{"compound": "IrNiSr₂O₆", "space_group": "P1", "method": "GW (G0W0@r2SCAN)", "calculated Eg (direct) [eV]": 1.43, "spectral weight of the quasiparticle peak at the VBM": 0.63, "Z factor at the conduction band edge": 0.68}
{"compound": "C₄H₁₀SeSn", "space_group": "P2₁/c", "method": "HSE06 hybrid DFT", "calculated Eg (direct) [eV]": 4.11, "calculated Eg^SOC [eV]": 4.11, "calculated lowest direct bandgap including spin-orbit interaction [eV]": 4.12}